DFT results

We ran PET-OMAD-S (machine-learned potential) on CsRbMg2P2 (P4mm) (remark: without LO-TO splitting) and found that its maximum zone-center phonon frequency (no LO-TO splitting) is 325 cm^-1.

When Ti2Ru3Sb2 (R3m) is calculated with mTASK, the average electron effective mass is 0.76 m_0.

We ran DFT-PBEsol on Al2GeSe (I-42d) and found that its B0 is 60 GPa.

We ran PBEsol+DMFT on Ti2Si (P-62m) and found that its maximum long-time d-shell magnetic moment in the paramagnetic phase is 0.121 μ_B, its max. instantaneous d moment is 1.647 μ_B and its quasiparticle mass renormalisation is 1.189.